Calculated properties

fluorinated rutile SnO2(110) slab with 9.3 surface F per nm², reaction Sn* + 4 F* + 4 HI(g) → Sn vacancy + SnI4(g) + 4 HF(g) at a top Sn atom (originally bonded to 5 O and 1 F), 1.29 nm² cell | ωB97M-V//r2SCAN+rVV10 (remark: r2SCAN+rVV10 missed its lab check on which materials etch; sensitive to the slab's thickness) | overall reaction energy per atom removed: 3.39 eV